ZnTe (F-43m) ((111) in-plane biaxial strain of +2.25%, no out-of-plane cell relaxation) was studied in DFT-r2SCAN, where its mean distance to the nearest neighbour equals 2.668 Å, its shortest distance from Te to its first shell of neighbours equals 2.668 Å and its longest distance from Te to its first shell of neighbours equals 2.693 Å.

Within r2SCAN+rVV10, Sn2Se2S (Pm) is found to have a formation energy of -0.46 eV/atom.

Within PET-OMat-S (machine-learned potential), Cu3RhAg (P2/m) is found to have a transverse speed of sound in a polycrystal of 2.241 km/s and an elastic Debye temperature of 313.8 K.

Nb2HfC2N (P3m1) was studied in DFT-r2SCAN, where its density equals 9.710 g/cm³, its mean distance to the nearest neighbour equals 2.227 Å, its lattice constant a equals 3.195 Å, its lattice constant c equals 7.784 Å and its mean distance from the Nb site to its 6 nearest neighbours equals 2.255 Å.

Al2GaAsN2 (P3m1) was studied in mTASK, where its density of states within about 0.4 eV of the Fermi level equals 0.100 states/eV per atom.

SrCaMgGa (F-43m) was studied in DFT-PBEsol, where its formation energy equals -0.23 eV/atom.

Within DFT-r2SCAN, CoRh2Zn (Cmmm) (on the lattice of IrRh2Zn) (remark: doubtful; without LO-TO splitting) is found to have a highest zone-center phonon frequency of 236 cm-1.

Mo3W5 (Pmm2) was studied in r2SCAN+SOC, where its density of states within about 0.2 eV of the Fermi level equals 0.376 states/eV per atom.

HgCu2GeSSe3 (Cm) (at a pressure of 2 GPa) was studied in PET-OMat-S (machine-learned potential) (remark: without LO-TO splitting), where its highest zone-center phonon frequency equals 331 cm-1.

Within r2SCAN+rVV10, H2Sn2SOI2 (Cm) (remark: without LO-TO splitting) is found to have a highest zone-center phonon frequency of 3661 cm-1.

Within AM05, rock-salt ZnO (Fm-3m) (-0.75% biaxial strain in the (110) plane) is found to have an energy relative to the unstrained cell of 0.979 meV/atom and a mean in-plane stress, positive in tension of -2.179 GPa.

Sn4Cu2Ni (C2/m) (+2% strain applied along the [001] axis) was studied in DFT (LDA), where its density of states within about 0.2 eV of the Fermi level equals 0.371 states/eV per atom, its energy relative to the unstrained cell equals 2.457 meV/atom and its uniaxial stress, positive in tension equals 1.986 GPa.

Within PET-MAD-S 1.6 (machine-learned potential), HfZrNb2Ge2 (I4mm) is found to have a bulk modulus of 133 GPa.

Within PET-MAD-S 1.6+D3(BJ) (machine-learned potential), CuAgK2Te2 (P-6m2) is found to have a volume of 29.4 Å³/atom.

Within DFT-r2SCAN, Ga3AlN3P (Cm) is found to have a lattice constant a of 12.33 Å, a lattice constant b of 3.335 Å, a lattice constant c of 5.754 Å, a density of 4.869 g/cm³, a mean distance to the nearest neighbour of 1.995 Å and a β of the conventional cell of 117.0 °.

Within DFT-r2SCAN, 9R-BaRuO3 (R-3m) (+1.8% shear strain between [1-100] and [11-20]) is found to have a density of states within about 0.4 eV of the Fermi level of 0.588 states/eV per atom, an energy relative to the unstrained cell of 0.758 meV/atom and a shear stress of 0.965 GPa.